{"compound": "rhombohedral Zn3Ga4Al", "space_group": "R-3m", "method": "r2SCAN", "interband ε2 (3 eV)": 6.8, "interband ε2 (5 eV)": 1.3}
{"compound": "monoclinic Cs2Tl2Sb", "space_group": "C2/c", "method": "r2SCAN+rVV10", "field gradient Vzz (Cs) [×10²¹ V/m²]": -2.62, "field gradient's asymmetry (Cs)": 0.88, "quadrupole coupling size (Cs) [MHz]": 0.217, "highest NQR line (Cs) [MHz]": 0.043, "field gradient Vzz (Tl) [×10²¹ V/m²]": 13.9, "field gradient's asymmetry (Tl)": 0.60}
{"compound": "Cs3Sb2(NO3)3F6", "space_group": "C2/c", "method": "r2SCAN", "energy of formation [eV per atom]": -1.58}
{"compound": "cubic Zr3Ta3N", "space_group": "Fd-3m", "method": "r2SCAN", "interband ε2 (0.5 eV)": 126, "interband ε2 (0.75 eV)": 66, "interband ε2 (1 eV)": 45, "interband ε2 (1.25 eV)": 38, "interband ε2 (1.5 eV)": 24, "interband ε2 (2 eV)": 20}
{"compound": "CsCl-type NiAl", "method": "r2SCAN", "states at the Fermi level per eV per atom of its element (Ni 3d)": 0.46, "states at the Fermi level per eV per atom of its element (Al 3p)": 0.24}
{"compound": "B2 ScZn", "method": "r2SCAN", "states at the Fermi level [per eV per atom]": 0.75}
{"compound": "cubic Rb4SrNp3O12", "space_group": "Im-3m", "method": "r2SCAN", "electron density of states mass [m_e]": 6.0, "effective density of conduction states at 300 K [per cm³]": 3.7e+20, "distance to the next conduction band of its spin [eV]": 0.00, "hole density of states mass [m_e]": 47, "effective density of valence states at 300 K [per cm³]": 8.2e+21, "distance to the next valence band of its spin [eV]": 0.00}
{"compound": "rhombohedral CaRh2TeO6", "space_group": "R3", "method": "r2SCAN with spin–orbit coupling", "valence spin splitting [meV]": 56, "conduction spin splitting [meV]": 44}
{"compound": "BaRu4Ge4", "space_group": "I4/m", "method": "r2SCAN", "quadrupole coupling size (Ru) [MHz]": 64.8, "highest NQR line (Ru) [MHz]": 19.4, "field gradient Vzz (Ge) [×10²¹ V/m²]": 13.0, "field gradient's asymmetry (Ge)": 0.53, "quadrupole coupling size (Ge) [MHz]": 61.6, "highest NQR line (Ge) [MHz]": 10.0}
{"compound": "monoclinic GeO2N", "space_group": "Pm", "method": "r2SCAN+rVV10", "energy above hull [meV/atom]": 147, "cohesive energy [eV/atom]": 4.93, "density [g/cm³]": 3.48}
{"compound": "triclinic RbMn(PO4)2", "space_group": "P-1", "method": "r2SCAN+U", "electrons per atom (filled shells, Rb 4p)": 6.0, "band centre from the valence band top (filled shells, Rb 4p) [eV]": -7.78, "electrons per atom (filled shells, Mn 3d)": 4.7, "band centre from the valence band top (filled shells, Mn 3d) [eV]": -4.35, "electrons per atom (filled shells, P 3p)": 1.0, "band centre from the valence band top (filled shells, P 3p) [eV]": -4.93}
{"compound": "Sr2Pd3Ga2", "space_group": "C2/m", "method": "r2SCAN", "volume [Å³ per atom]": 21.9}
{"compound": "Sr3Fe2(SeO3)6", "space_group": "R-3c", "method": "r2SCAN+U", "electron density of states mass [m_e]": 21, "effective density of conduction states at 300 K [per cm³]": 2.4e+21, "distance to the next conduction band of its spin [eV]": 0.00, "distance to the conduction bottom of the other spin [eV]": 0.15, "hole mass [m_e]": 19, "hole density of states mass [m_e]": 14}
{"compound": "Fe5Co", "space_group": "P2/m", "method": "r2SCAN", "mean Bader basin volume (Fe) [Å³]": 11.5, "mean Bader basin volume (Co) [Å³]": 11.8}
{"compound": "C14H10O5", "space_group": "C2/c", "method": "r2SCAN+rVV10", "volume [Å³ per atom]": 9.6}
{"compound": "cubic Ba4MnSb3O12", "space_group": "Im-3m", "method": "r2SCAN+U", "net moment [μB per atom]": 0.00}